Computed values

- silicon dioxide (SiO₂) (P6₂22), (0001)-plane biaxial strain: +2%: PET-OMAD-S (machine-learned potential) energy relative to the unstrained cell 4.751 meV/atom, mean in-plane stress, positive in tension 2.734 GPa
- MgZnO₂ (R-3m), +2% (0001) biaxial strain, out-of-plane dimension fixed: DFT-PBE energy relative to the unstrained cell 8.709 meV/atom, mean in-plane stress, positive in tension 7.115 GPa
- W₆Mo (R-3), (0001)-plane biaxial strain: +3%: GFN1-xTB (tight binding) energy relative to the unstrained cell 42.00 meV/atom, mean in-plane stress, positive in tension 11.88 GPa
- YTaAg₃Ga₃ (P-4m2), (110)-plane biaxial strain: +1%: PET-OMAD-S (machine-learned potential) energy relative to the unstrained cell 1.808 meV/atom, mean in-plane stress, positive in tension 1.579 GPa